formula; symmetry; case; method; remark; result
HgBeTe2(102) slab; I-42d; -; r2SCAN+rVV10; -; E_vac − E_VBM 5.35 eV
Nd2Zn6SnGe2; Amm2; -; r²SCAN; -; "mass per unit volume 7.33 g/cm^3; ΔE vs. competing phases 33 meV atom⁻¹; total density of states (TDOS) at E_F 0.15 per eV per atom"
KNaCu6S4; R-3m; -; r2SCAN+rVV10; -; "minimum optical phonon frequency at q = 0 41 cm⁻¹; highest phonon frequency at Γ with the non-analytical term correction 447 cm⁻¹"
KAuO2 (potassium aurate); Pmmm; (210) surface; r²SCAN; -; surface energy σ 0.32 J/m²
ZnGa4As4S; Cm; -; r²SCAN; -; "shear modulus 44 GPa; Young's modulus (Y) 111 GPa"
CsAu4(001) slab; Fmmm; different surface termination; r2SCAN+rVV10; -; surface energy σ 0.41 J/m²
Nd4Zn12PbSnGe4; Pm; -; r²SCAN; -; formation enthalpy -0.41 eV per atom
LaCr7O12; Im-3; -; r²SCAN; the magnetic order is undecided; net spin moment 0.75 Bohr magnetons per atom
LaCoSn; P4/nmm; -; r²SCAN; -; calculated band gap E_g 0.00 eV
gamma-lithium orthothiophosphate(110) slab; -; -; r2SCAN+rVV10; -; surface energy σ 0.34 J/m²
V3B7O12NI; I-4c2; -; r2SCAN+U; -; formation enthalpy -2.35 eV per atom
La2ScAlO6; R-3; -; r²SCAN; without LO-TO splitting; highest-frequency Γ mode without LO–TO splitting 731 cm⁻¹
Al2B3; R-3m; -; r²SCAN; -; volume per atom 9.3 Å3/atom
ScAs; P63/mmc; (0001) surface; r²SCAN; -; E_vac − E_VBM 4.65 eV
Lu2Ge2O7; C2/m; -; r2SCANh; without LO-TO splitting; highest-frequency Γ mode without LO–TO splitting 1003 cm⁻¹
Mo2Si2O7; C2/m; -; r2SCAN+U; -; calculated minimum direct band gap 4.12 eV
RuAl3(111) slab; Pm-3m; -; r²SCAN; -; E_vac − E_F 4.29 eV
sulvanite copper tantalum telluride; -; temperature: 300; r²SCAN; -; "κ_L along the highest-κ direction at room temperature (r2SCAN, BTE) 4.42 W/m·K; isotropic average of the lattice thermal conductivity tensor at room temperature without isotopic disorder (phonon Boltzmann equation, r2SCAN meta-GGA) 4.48 W/m·K; 4ph scattering rate Γ_4ph normalised by the total rate for heat-carrying modes at room temperature (BTE with r2SCAN force constants) 8.4 %; phonon MFP at 50% of cumulative κ_L at room temperature from the Boltzmann transport equation with r2SCAN 69.7 nm; r2SCAN phonon thermal conductivity in the a direction at room temperature from Boltzmann transport theory 4.42 W/m·K; component of the lattice thermal conductivity tensor along b at room temperature (DFT-r2SCAN, BTE) 4.42 W/m·K"
Ag4AsSe4Cl; P2_1; -; r²SCAN; -; "mass per unit volume 5.66 g/cm^3; ΔE vs. competing phases 10 meV atom⁻¹; cohesive energy E_c 2.80 eV per atom"
B1 indium(III) phosphide; -; spin-orbit: if heavy; r2SCAN with the coupling to phonons; -; Sommerfeld coefficient γ (r2SCAN, SOC-corrected where applicable) 5.54 mJ/(mol K²)
SrGe3Si4; P-3m1; -; r2SCAN, with independent particles; -; "film extinction coefficient at 365 nm 2.42; n_film(365 nm) 4.29"
HgHf2Zr3Ta2O16(110) slab; P1; -; r²SCAN; -; surface energy σ 1.22 J/m²
CsRh5S8; C2/m; -; r²SCAN; -; formation enthalpy -0.71 eV per atom
rutile zinc difluoride; P4_2/mnm; temperature: 300; Boltzmann equation in PET-MAD, on a structure that the potential relaxed and DFT didn't; -; "Tr(κ_L)/3 at room temperature (BTE, ML interatomic potential) 7.29 W/m·K; largest eigenvalue of the κ_l tensor at room temperature (MLIP + BTE) 8.77 W/m·K; lattice thermal conductivity along the least conductive direction at room temperature (BTE, machine-learned potential) 6.54 W/m·K; lattice thermal conductivity anisotropy ratio κ_max/κ_min at room temperature (BTE, machine-learned potential) 1.34; average lattice thermal conductivity without isotope scattering at room temperature from the Boltzmann transport equation with a machine-learned interatomic potential 7.36 W/m·K; phonon ⟨Γ/ω⟩ at room temperature (MLIP, BTE) 3.50 %"
SmS2 (samarium disulfide); Immm; -; r²SCAN; -; formation enthalpy -2.00 eV per atom
PtIr2TeSe5; Pnma; temperature: 300; r²SCAN; -; "κ_L along the highest-κ direction at room temperature (r2SCAN, BTE) 30.91 W/m·K; isotropic average of the lattice thermal conductivity tensor at room temperature without isotopic disorder (phonon Boltzmann equation, r2SCAN meta-GGA) 15.17 W/m·K; 4ph scattering rate Γ_4ph normalised by the total rate for heat-carrying modes at room temperature (BTE with r2SCAN force constants) 3.8 %; phonon MFP at 50% of cumulative κ_L at room temperature from the Boltzmann transport equation with r2SCAN 86.0 nm; r2SCAN phonon thermal conductivity in the a direction at room temperature from Boltzmann transport theory 7.79 W/m·K; component of the lattice thermal conductivity tensor along b at room temperature (DFT-r2SCAN, BTE) 30.91 W/m·K"
CsZn2Bi2; I4/mmm; -; r²SCAN; -; K_0 25 GPa
Mo3O7F2; C2; -; r²SCAN; -; "mass per unit volume 4.32 g/cm^3; ΔE vs. competing phases -18 meV atom⁻¹; cohesive energy E_c 5.50 eV per atom; total density of states (TDOS) at E_F 0.26 per eV per atom"
CsZn2SnP3; P4_2/mmc; -; r²SCAN; -; "shear modulus 27 GPa; Young's modulus (Y) 69 GPa"
RbTi4Ge4Te4; Cmmm; spin-orbit: if heavy; Ziman's formula (on r2SCAN's electron-phonon coupling, with PBEsol's spin-orbit correction); -; phonon-limited TCR at room temperature (r2SCAN, including any SOC correction) 0.378 % per K
ScTi2B2N2; P-6m2; -; r²SCAN; -; "mass per unit volume 4.72 g/cm^3; ΔE vs. competing phases 48 meV atom⁻¹; cohesive energy E_c 6.66 eV per atom; total density of states (TDOS) at E_F 0.15 per eV per atom"
Cs4MgBi2(100) slab; Pbca; -; r²SCAN; -; surface energy σ 0.21 J/m²